NbMo3C2N2 (P3m1), P_N defect (next to 3 Mo and 3 Nb), doped at 1 in 8, biaxially strained by +1.2% in the (0001) plane
functional: DFT-r2SCAN
density of states within about 0.4 eV of the Fermi level: 0.278 states/eV per atom

GaAlP2 (R3m), Hg_Al defect (site 2 of 2), 1-in-8 replacement
functional: DFT-r2SCAN
lattice constant a: 3.867 Å
lattice constant c: 38.17 Å
mean distance from the doped site to its 4 nearest neighbours: 2.517 Å
change in volume per atom: 1.228 %

PbFCl-type bismuth oxide bromide, 2D slab, 2-layer stack
functional: r2SCAN+D3(BJ)
calculated smallest direct gap: 3.047 eV
experiment: bulk BiOBr (P4/nmm): smallest direct gap 3.0 eV (293 K, optical absorption)

LaYP2O8 (I-4m2), Vac_P⁰ defect (site 2 of 2), 36-atom supercell, elemental reference states
functional: DFT-PBEsol
defect formation energy: 16.4 eV

Ir3Pt(010) surface (Pmmn), 3.8-Å-thick slab
functional: DFT-PBE
remark: doubtful: it includes the strain energy of another functional's geometry
surface energy: 2.6 J/m²

trigonal tellurium(0001) surface (P3_121), 8.0-Å-thick slab
functional: DFT (LDA)
work function: 5.1 eV
experiment: Te (hexagonal, P3121): work function 4.95 eV

NbReSi(10-10) surface (P-62m), 17.8-Å-thick slab
functional: RPBE
remark: doubtful: it includes the strain energy of another functional's geometry
surface energy: 2.5 J/m²

In5P2As3 (R3m)
functional: DFT-PBE
energy of formation: -0.2 eV per atom

InAlN2, thin (010)-oriented layer, film thickness ~12 Å, plane indexed on the ordered lattice, Ga replacing the outermost In atoms
functional: DFT-PBEsol
mean distance to the nearest neighbour: 1.914 Å
height between the outermost atoms: 9.014 Å
distance from a replaced site to the nearest atom of the rest of the film: 1.835 Å

indium bismuthide(001) surface (P4/nmm), 9.7-Å-thick slab
functional: DFT-PBEsol
surface energy: 0.3 J/m²

Ni3Cu2Al5 (P4/mmm)
functional: PET-OMat-S (machine-learned potential)
bulk modulus: 141 GPa

BiSc3Se2Te4, 2D slab
functional: DFT-PBE
remark: doubtful
electron affinity: 5.0 eV

NbAsP(100) surface (C2/m), 8.0-Å-thick slab
functional: DFT (LDA)
remark: doubtful: it includes the strain energy of another functional's geometry
surface energy: 1.8 J/m²

YGa2 (P6/mmm), Cd_Ga defect, 1-in-16 replacement
functional: DFT-r2SCAN
remark: doubtful: it includes the strain energy of another functional's geometry
substitution energy: 1.8 eV

MgZnO2 (R-3m), neutral Mg vacancy, 32-atom cell, from the pure elements
functional: DFT-PBE
defect formation energy: 7.3 eV

orthorhombic cobalt monophosphide
functional: DFT-PBEsol
density of states within about 0.2 eV of the Fermi level: 0.496 states/eV per atom